Computed values

Task: estimate the HSE12 result for Hf6CN (space group P312) (remark: doubtful: it includes the strain energy of another functional's geometry).
Answer: energy relative to the composition-weighted average of Hf3N and Hf3C in their P6322 forms -2.424 meV per atom